First-principles data

Compound	Space group	System	Theory	Result	experiment
rhombohedral GeSe	R3m	-	r²SCAN+rVV10, quasi-harmonic to first order	r²SCAN mean coefficient of linear thermal expansion (CLTE) between 300 and 1000 K 12.4 10⁻⁶/K; (∂P/∂T)_V at 300 K (r2SCAN) 1.24 MPa/K; average Grüneisen parameter at 300 K from dispersion-corrected r2SCAN 0.709; r2SCAN-calculated average linear thermal expansivity at T = 300 K 12.4 10⁻⁶/K	-
tetragonal Mn7Ni9	I4/mmm, tetragonal	-	DFT (r2SCAN)	formation energy from the elements -0.24 eV per atom	-
calcite-type ScBO3	-	-	r²SCAN, from the elastic constants	vL (polycrystal) 9.20 km s⁻¹; transverse elastic wave velocity vt of the polycrystalline material 5.00 km s⁻¹; ΘD (elastic) 760 K	-
tetragonal Cu4O3	I41/amd, tetragonal	-	DFT (r2SCAN)	modulus of elasticity in shear 23 GPa; E-modulus 66 GPa	-
tetragonal Hf2PdSb3	P-4m2, tetragonal	-	DFT (r2SCAN)	formation energy from the elements -0.54 eV per atom	-
orthorhombic Mo4BeC2	Cmcm, orthorhombic	-	DFT (r2SCAN)	flat-surface solar absorptance 39 %; light transmittance τv of a layer of thickness 10 nm under daylight illumination 19 %; quasi-static Q_LSPR (−ε1/ε2) at 633 nm 0.00; reflectance at 633 nm 58 %; reflectance difference between polarizations at 633 nm 9 points; avg. imaginary dielectric constant from band-to-band transitions (800–2500 nm) 48.2	-
CdSe	P3221	-	DFT (r2SCAN)	B0 32 GPa	CdSe (P63mc): bulk modulus = 53.2 GPa (ultrasonics)
tetragonal TiVN	P4/nmm, tetragonal	-	isotropic Eliashberg theory in r²SCAN	isotropic Eliashberg Tc 0.1 K	-
monoclinic Cs2GeSe3	C2/m, monoclinic	-	DFT (r2SCAN)	optical dielectric constant calculated with r2SCAN 3.97	-
(001)-oriented tetragonal NdNiSiN surface	P4/nmm, tetragonal	no spin	DFT (PBEsol)	vacuum work function 2.80 eV	-
(01-1)-oriented triclinic CaAsP2 surface	P-1, triclinic	-	DFT (r2SCAN)	vacuum work function 4.86 eV	-
Ba2Zn3Si	Cm	-	Meep, on r²SCAN	WGP ER (λ = 193 nm) 6.1 dB; wire-grid transmission for the passed polarisation at 193 nm 22 %	-